Computed values

formula, case, theory, remark, result
surface reaction BH2N(CH3)2_ads → N(CH3)2_ads + BH2_ads over Mo(321), -, harmonic transition-state theory on RPBE//rev-vdW-DF2, -, "log10(k_1/s⁻¹), forward step, T = 200 °C 5.5; log10(k_1/s⁻¹), forward step, T = 300 °C 7.0; log10(k_1/s⁻¹), forward step, T = 400 °C 8.0; log10 of the backward rate constant in site⁻¹ s⁻¹ at 300 °C and unit coverages 0.1; log10 of the probability of reaction per surface impingement from the gas at 300 °C -0.1"
surface reaction RuF_ad → Ru_ad + F_ad on B/Ru(0001) (B precoverage 23.6 atoms nm⁻²), A = 1.02 nm², harmonic transition-state theory on rev-vdW-DF2, "this method missed its lab check on clean surfaces' barriers; the layer has a lower arrangement that the search missed; the search may have missed a lower arrangement of the layer; only an estimate, as no saddle converged", "log10(k_1/s⁻¹), forward step, T = 200 °C 12.8; log10(k_1/s⁻¹), forward step, T = 300 °C 12.8; log10(k_1/s⁻¹), forward step, T = 400 °C 12.8"